WRu₂Pt [Cmcm, No. 63] by DFT (PBEsol) → formation energy -0.25 eV atom⁻¹
ScTeSe [Cmcm, No. 63] by r²SCAN+SOC (remark: doubtful: it includes the strain energy of another functional's geometry) → formation energy -1.43 eV atom⁻¹
HfTiS4 [P21] by SCAN+rVV10 (remark: doubtful: it includes the strain energy of another functional's geometry) → formation energy -1.57 eV atom⁻¹
PtAg5 [P-62m] by DFT (PBEsol) → formation energy 0.01 eV atom⁻¹
Ba₃CaRu₄O₁₂ [Amm2, No. 38] by DFT (PBEsol) → formation energy -1.88 eV atom⁻¹
Sc₆TeO₁₂ [R3̄, No. 148] by hybrid DFT (HSE06) → formation energy -3.22 eV atom⁻¹
Zr₂TaSi₂ [P4/mbm, No. 127] by LAK → formation energy -0.85 eV atom⁻¹
BaAu₂Sn [P6₃/mmc, No. 194] by DFT (r2SCAN) → formation energy -0.62 eV atom⁻¹
TiSbSe₄ [C2/m, No. 12], atomically thin sheet, 1L by r²SCAN-L (remark: doubtful: it includes the strain energy of another functional's geometry) → formation energy -0.67 eV atom⁻¹
Pt₃Pd₃Ge₂Si [P6̄, No. 174] by DFT (r2SCAN) → formation energy -0.57 eV atom⁻¹
V₄W₃Mn [P4/mmm, No. 123] by DFT (r2SCAN) → formation energy -0.07 eV atom⁻¹
BaSrRu₂O₆ [I4̄2m, No. 121] by MACE-MPA-0 (machine-learned potential) → formation energy -1.88 eV atom⁻¹
Ga₂Se₅ [C2/m, No. 12] by DFT-LDA → formation energy -0.38 eV atom⁻¹
Ge3Si2C [Cm] by MS2 (remark: doubtful: it includes the strain energy of another functional's geometry) → formation energy 0.28 eV atom⁻¹
Ba6Au3As2P [Immm] by PET-OMat-S+D3(BJ) (machine-learned potential) → formation energy -0.92 eV atom⁻¹
In₅P₄As [I4̄, No. 82] by AM05 (remark: doubtful: it includes the strain energy of another functional's geometry) → formation energy -0.21 eV atom⁻¹